Simulation summary

Ge3SiO8 [P3221, no. 154], electron carriers by r²SCAN with spin–orbit coupling -> S at carrier concentration 1e+18 cm⁻³ and T = 600 K -485 μV/K, S at carrier concentration 1e+19 cm⁻³ and T = 600 K -290 μV/K, S at carrier concentration 1e+20 cm⁻³ and T = 600 K -119 μV/K
Sn5TeSe4 [C2/m, no. 12], holes in the valence band by HSE06 with spin–orbit coupling -> S at carrier concentration 1e+18 cm⁻³ and T = 600 K -3 μV/K, S at carrier concentration 1e+19 cm⁻³ and T = 600 K 116 μV/K, S at carrier concentration 1e+20 cm⁻³ and T = 600 K 119 μV/K, S at carrier concentration 1e+21 cm⁻³ and T = 600 K 66 μV/K
rocksalt scandium arsenide, electron carriers by HSE06 with spin–orbit coupling -> S at carrier concentration 1e+18 cm⁻³ and T = 600 K -10 μV/K, S at carrier concentration 1e+19 cm⁻³ and T = 600 K -10 μV/K, S at carrier concentration 1e+20 cm⁻³ and T = 600 K -11 μV/K, S at carrier concentration 1e+21 cm⁻³ and T = 600 K -16 μV/K
Ga3Ca3SbSi2O14 [P321, no. 150], holes in the valence band by HSE06 with spin–orbit coupling (remark: The holes are so heavy that they may hop rather than move in bands, which the calculation assumes) -> S at carrier concentration 1e+18 cm⁻³ and T = 600 K 848 μV/K, S at carrier concentration 1e+19 cm⁻³ and T = 600 K 649 μV/K, S at carrier concentration 1e+20 cm⁻³ and T = 600 K 451 μV/K, S at carrier concentration 1e+21 cm⁻³ and T = 600 K 253 μV/K